Simulation summary

[r2SCAN meta-GGA] Tm₃InN [Pm-3m]: electrons per atom (filled shells, N 2p) = 4.1, band centre from the Fermi level (filled shells, N 2p) = -4.36 eV
[r2SCAN+rVV10] Rb₂KZnCl₅ [I4/mcm]: quadrupole coupling size (K) = 0.921 MHz, highest NQR line (K) = 0.461 MHz, field gradient Vzz (Zn) = -0.69 ×10²¹ V/m², field gradient's asymmetry (Zn) = 0.00, quadrupole coupling size (Zn) = 2.02 MHz, highest NQR line (Zn) = 0.607 MHz